First-principles data

Calculations on orthorhombic BaCuGa2Si (space group Imm2, orthorhombic) with r2SCAN meta-GGA yield a barium 5d density of states at the Fermi energy per eV per barium atom of 0.32, a copper 3d density of states at the Fermi energy per eV per copper atom of 0.11, a gallium 4s density of states at the Fermi energy per eV per gallium atom of 0.031, a gallium 4p density of states at the Fermi energy per eV per gallium atom of 0.27 and a silicon 3p density of states at the Fermi energy per eV per silicon atom of 0.26.